Simulation summary

Crystal; Space group; System; Method; Remark; Result
anatase O₂Ti; I4₁/amd; substitutional vanadium impurity at the Ti site, total magnetic moment 1 μB for q = 0 and 2 μB for q = -1; DFT-r2SCAN; "the host also self-traps holes; such values missed their lab check"; emission FWHM at 0 K for hole capture in charge state -1 0.47 eV
cubic O₃Y₂; Ia3̄; substitutional N impurity at the O site, net magnetization 1 μB (q = +4), 2 μB (q = +3), metastable geometry for q = +3; DD-r2SCAN; "it has rearranged away from the named sites; one charge is never the lowest (negative U); the host also self-traps holes; such values missed their lab check"; emission FWHM at 0 K for hole capture in charge state +3 0.50 eV